DFT results

bare β-Si3N4(0001), C atom (bonded to H and 2 C, and to Si of the surface; C-C 1.55 to 1.57 Å, C-surface Si 1.84 Å) of intact adsorbed aniline, coverage 0.67 per nm²; r2SCAN ΔSCF on r2SCAN+rVV10 geometries (remark: not checked against measurements; the surface is metastable, as it has a lower form); core-level C 1s binding-energy shift (relative to C bonded to H and 2 C in gaseous aniline, 1.39 and 1.39 Å from its heavy neighbours): -0.06 eV; initial-state part of the C 1s shift (relative to C bonded to H and 2 C in gaseous aniline, 1.39 and 1.39 Å from its heavy neighbours): 1.24 eV; final-state (screening) part of the C 1s shift (relative to C bonded to H and 2 C in gaseous aniline, 1.39 and 1.39 Å from its heavy neighbours): -1.30 eV